DFT results

| formula | symmetry | functional | remark | B$_0$ [GPa] |
|---|---|---|---|---|
| HfCo$_2$P$_2$ | P$\bar{3}$m1, #164 | DFT (PBEsol) | - | 197 |
| TaMoSi | P$\bar{6}$2m, #189 | PET-OMat-S (machine-learned potential) | - | 217 |
| Y$_6$FeSn$_2$ | P$\bar{6}$2m, #189 | PET-OMat-S (machine-learned potential) | - | 51 |
| AgAlSe$_2$ (silver aluminium selenide) | P$\bar{4}$m2, #115 | DFT (PBEsol) | - | 62 |
| Fe$_2$CrCSn | P4/mmm, #123 | MACE-MPA-0 (machine-learned potential) | - | 157 |
| LaIrAs$_2$ | R$\bar{3}$m, #166 | PET-OMat-S (machine-learned potential) | - | 115 |
| AgHg2AlTe4 | I-42m | GAM | - | 29 |
| Zr$_4$AlC$_2$Sb | P$\bar{6}$m2, #187 | PET-MAD-S 1.6 (machine-learned potential) | - | 125 |
| Y$_2$NBi | P4/nmm, #129 | DFT (PBEsol) | - | 77 |
| Y$_2$BiSbO$_8$ | Cmmm, #65 | DFT (PBEsol) | - | 155 |
| In$_8$Se$_7$S | R3m, #160 | MACE-MPA-0+D3(BJ) (machine-learned potential) | - | 30 |
| Zr$_2$PtSi$_2$ | P4/mbm, #127 | PET-OMat-S (machine-learned potential) | - | 157 |
| Sc$_2$ZnAl | P4/mmm, #123 | DFT (PBEsol) | - | 83 |
| CaPt3PdB | P6/mmm | HISS | - | 161 |
| Fe$_3$Co$_3$Pt$_2$Ni$_2$ | P4mm, #99 | EAM (force field) | doubtful: it relaxed to a cell whose proportions differ from the given one's by over 8% | 199 |
| MgAl$_2$GeN$_4$ | I$\bar{4}$2m, #121 | PET-OMat-S (machine-learned potential) | - | 169 |